Calculated properties

[r²SCAN] MnS (manganese monosulfide) in P6_3mc, in the MgS lattice: calculated band gap = 0.9 eV
[GGA-PBEsol] Ag2HfTeO6 in Fm-3m: calculated band gap = 1.4 eV